Computed values

Calculations on an O atom (bonded to 1 In, 2 Ga and 1 Zn; 3.86 Å from the defect) at an O vacancy (charge +2; the missing O was bonded to 1 In, 1 Ga and 1 Zn; nearest metals Ga at 2.1 Å, Zn at 2.1 Å, In at 2.5 Å, Ga at 3.0 Å and Zn at 3.4 Å) in amorphous InGaZnO4 with r2SCAN (remark: such values missed their lab check; a learned potential made the glass; the sign means little, as η is near 1) yield a nuclear quadrupole coupling constant C_Q of ¹⁷O of -2.58 MHz and an EFG asymmetry parameter η of 0.92.